Simulation summary

Compound & Space group & Method & Result \\
\hline
orthorhombic Ga$_2$In$_4$AsSb$_5$ & Pmm2, orthorhombic & PET-OMAD-S (machine-learned potential) & formation energy -0.10 eV per atom \\
monoclinic Ca$_3$Co$_4$Ga$_2$ & C2/m, monoclinic & PBEsol+DMFT & largest lasting moment of a d shell in the paramagnet 0.638 μB; largest instantaneous moment of a d shell 1.482 μB; mass enhancement of the quasiparticles 2.183 \\